Simulation summary

| Crystal | Space group | System | Theory | Remark | Result | experiment |
|---|---|---|---|---|---|---|
| CuLaO2 | R-3m | - | SevenNet-0+D3(BJ) (machine-learned potential) | doubtful: it relaxed to a cell whose proportions differ from the given one's by over 8% | volume 12.8 Å³/atom | - |
| CdZnTe2 | P3m1 | +0.5% biaxial strain in the (0001) plane | GGA-PBE | without LO-TO splitting | top optical phonon 164 cm-1 | - |
| Ba5Co2Cr3O14 | P1 | - | PBE+U | - | net moment 0.08 μB/atom | - |
| monoclinic HfS3 | P21/m, no. 11 | under biaxial strain of +1.5% in the (001) plane | SevenNet-l3i5+D3(BJ) (machine-learned potential) | - | energy relative to the unstrained cell 2.760 meV/atom; mean in-plane stress, positive in tension 1.442 GPa | - |
| tetragonal AgTlI2 | I4/mcm, no. 140 | +1% biaxial strain in (001), no Poisson relaxation | GGA-PBEsol | without LO-TO splitting | top optical phonon 135 cm-1 | - |
| hexagonal CeNiSn | P63/mmc, no. 194 | - | RPBE | doubtful: it includes the strain energy of another functional's geometry | energy of formation -0.51 eV/atom | - |
| CoAg | P-6m2 | - | PET-OMat-S (machine-learned potential) | - | elastic constant C44 32.17 GPa | - |
| CdI2-type SnSe2 | - | - | GW (G0W0@PBEsol) | - | theoretical band gap 0.69 eV | band gap 1.0 eV |
| InAuSb2 | P3m1 | - | revPBE | - | lowest optical phonon at the zone centre (negative if imaginary) 24.68 cm⁻¹ | - |
| trigonal ordered In0.75Ga0.25Te | P3m1, no. 156 | - | PBE+D3(BJ) | - | density 5.690 g/cm³; mean distance to the nearest neighbour 2.761 Å; lattice constant a 4.261 Å; lattice constant c 17.16 Å; mean distance from the Te site to its 3 nearest neighbours 2.819 Å | - |
| trigonal ordered InSe0.75S0.25 | P3m1, no. 156 | - | MACE-MPA-0+D3(BJ) (machine-learned potential) | - | elastic constant C44 9.81 GPa | - |
| tetragonal ordered Mg0.5Zn0.5F2 | P-421m, no. 113 | +2% biaxial strain in (001), no Poisson relaxation | GGA-PBE | - | energy relative to the unstrained cell 4.696 meV/atom; mean in-plane stress, positive in tension 3.542 GPa | - |
| Mg3ZnO4 | P4/mmm | - | LDA | without LO-TO splitting | top optical phonon 620 cm-1 | - |
| tetragonal Na2TaNbO6 | P4/mmm, no. 123 | - | HSE06@PBE | - | theoretical band gap 3.53 eV | - |
| orthorhombic ordered Si0.5Ge0.5 | Pmma, no. 51 | - | LDA | - | lowest optical phonon at the zone centre (negative if imaginary) 94.44 cm⁻¹ | - |
| cubic Fe15Co | Pm-3m, no. 221 | uniaxially strained by +2% along [001], zero transverse strain | MEAM (force field) | - | energy relative to the unstrained cell 3.321 meV/atom; uniaxial stress, positive in tension 4.448 GPa | - |